Simulation summary

[r²SCAN] WSe2 (P63/mmc), O migration by the interstitial mechanism, bulk 2H, charge 0: migration barrier (within the (0 0 1) plane) = 1.85 eV, upper bound on the migration barrier (in all three dimensions) = 2.55 eV
[HSE06] Si3N4 (P6_3/m), Hf_i diffusion, β-phase, q=+2, unpaired electrons: 2: migration barrier (along [0 0 1]) = 0.68 eV
[r²SCAN] HfZrO4, B_i diffusion, ordered ferroelectric, q=-1 (remark: this method missed its lab check): migration barrier (along [0 0 1]) = 1.51 eV
[HSE06 on a learned potential's paths] AgMg2AlS4 (I-42m), Ag migration by the interstitial mechanism, charge: 1, path: the easiest: migration barrier = 0.17 eV
[HSE06] GaP (F-43m), As_i diffusion, zinc-blende, q=-1: migration barrier (in all three dimensions) = 1.08 eV
[r2SCAN+rVV10 on a learned potential's paths] Eu4OBr6 (P6_3mc), vacancy-mediated Eu self-diffusion, ion charge: 2, path: the easiest: migration barrier = 1.78 eV
[RPA+ on HSE06's orbitals] AlAs, Mn_i diffusion, zinc-blende, q=+2, unpaired electrons: 5: migration barrier (in all three dimensions) = 0.95 eV
[r²SCAN] TaN (P-6m2), vanadium–vacancy pair moving on the Ta sublattice, WC-type: migration barrier (within the (0 0 1) plane) = 3.42 eV, top of the highest hop in which the guest moves = 2.90 eV, upper bound on the migration barrier (in all three dimensions) = 4.09 eV
[r²SCAN] InGaZnO4 (P2/m), V migration by the interstitial mechanism, ordered crystalline, charge +2, unpaired electrons: 3 (remark: In r2SCAN a form with the displaced host atom further from the guest, or the host further rearranged, lies up to 0.3 eV below the lowest compact form; At the lowest form or the saddle a carrier is only weakly bound, and spreads over much of the supercell): migration barrier (along [0 1 0]) = 1.05 eV
[r2SCAN on a learned potential's paths] BN (F-43m), vacancy-mediated B self-diffusion, ion charge: 3, path: the easiest: migration barrier = 3.69 eV
[r²SCAN] Al2O3 (C2/m), S migration by the interstitial mechanism, θ-phase, charge -2: migration barrier (along [0 1 0]) = 1.80 eV, upper bound on the migration barrier (within the (2 0 1) plane) = 4.41 eV, upper bound on the migration barrier (in all three dimensions) = 4.47 eV
[RPA+ on r2SCAN's orbitals] BeO, O migration by the vacancy mechanism, wurtzite, charge +2 (remark: not checked against measurements): migration barrier (one hop, over the second shortest distance, 2.69 Å) = 2.50 eV
[HSE06] Ge, He migration by the interstitial mechanism, diamond-cubic, charge 0: migration barrier (in all three dimensions) = 0.60 eV
[HSE06] Si2N2O, Zn_i diffusion, orthorhombic, q=0 (remark: this method missed its lab check): migration barrier (along [0 0 1]) = 0.48 eV
[RPA+ on HSE06's orbitals] NaH, Na migration by the vacancy mechanism, rock-salt, charge -1: migration barrier (one hop, over the shortest distance, 3.39 Å) = 0.48 eV
[r²SCAN] La2O3 (P-3m1), Ga_i diffusion, hexagonal, q=+3 (remark: The lowest form's or the saddle's largest moves, in the smaller cell and then in HSE06, add up to over 0.8 Å, so HSE06's value is less sure): migration barrier (within the (0 0 1) plane) = 0.87 eV, upper bound on the migration barrier (in all three dimensions) = 2.49 eV